First-principles data

hybrid DFT (HSE06) run on Ca5Ir3O12 [P-62m], phosphorus substitutional on oxygen (5-fold site), 1 of 24 replaced finished: ΔE_sub = 5.5 eV
HSE06+D3(BJ) run on HfZrTiTe6 [P3m1], neutral Te vacancy (site 1 of 6), 36-atom cell finished: N(E) within ~0.4 eV of EF = 0.311 states/eV per atom
DFT (r2SCAN) run on (1 0 0) CaFeNiSi2 surface [I-4m2], 7.7 Å thick layer finished: N(E) within ~0.2 eV of EF = 0.524 states/eV per atom, spin polarization around the Fermi energy = -3.39 %, largest atomic spin magnetic moment = 2.483 μ_B
DFT (r2SCAN) run on Ba2Al [P-62m], tin substitutional on aluminum (3-fold site), 11.1% Sn substitution finished: N(E) within ~0.4 eV of EF = 1.100 states/eV per atom
DFT (r2SCAN) run on MnCu2O5 [C2/m], neutral vacant copper site (4-fold site), cell size N_atoms = 32 finished: N(E) within ~0.4 eV of EF = 0.339 states/eV per atom, spin polarization around the Fermi energy = 10.23 %, total spin magnetic moment of the cell = 5.107 μ_B, largest atomic spin magnetic moment = 0.668 μ_B
DFT (r2SCAN) run on Hf2PdSi2 [P4/mbm], Ti substituting for Hf, 1 in 12 finished: a-axis length = 6.387 Å, lattice constant c = 3.984 Å, mean dopant-site bond length (CN = 15) = 3.002 Å, relative change in volume per atom = -0.771 %
SOGGA11 run on La2PdNi3Ga4 [P-4m2], neutral antisite nickel on the lanthanum sublattice, 30-atom supercell, referenced to the pure elements (remark: doubtful: it includes the strain energy of another functional's geometry) finished: formation energy = 2.8 eV
DFT (PBEsol) run on Nb2C [P-3m1], antimony substitutional on niobium, 1 of 18 replaced finished: N(E) within ~0.4 eV of EF = 0.426 states/eV per atom
DFT (PBEsol) run on Al2PSb [R3m], (11-20) surface, 8.2 Å film finished: electron affinity = 4.4 eV
B3PW91 run on WCl3Br [Immm] finished: computed energy gap = 1.5 eV
DFT (r2SCAN) run on Ga6PAs5 [C2] finished: a-axis length = 12.59 Å, b-axis length = 5.625 Å, lattice constant c = 7.968 Å
mBEEF run on ScHfNi [Pnma] finished: N(E) within ~0.4 eV of EF = 0.713 states/eV per atom